{"formula": "Nb2Ag", "sg": "P4/nmm", "xc": "SevenNet-l3i5 (machine-learned potential)", "elastic constant C44 [GPa]": 49.00, "Poisson's ratio (Voigt–Reuss–Hill average)": 0.378}
{"formula": "Mn2Fe3Ni5", "sg": "P4/mmm", "xc": "MEAM (force field)", "elastic constant C44 [GPa]": 74.91, "Poisson's ratio (Voigt–Reuss–Hill average)": 0.326, "vL (polycrystal) [km s⁻¹]": 5.649, "transverse elastic wave velocity in the polycrystal [km s⁻¹]": 2.869, "Debye temperature ΘD from the average sound velocity [K]": 423.2}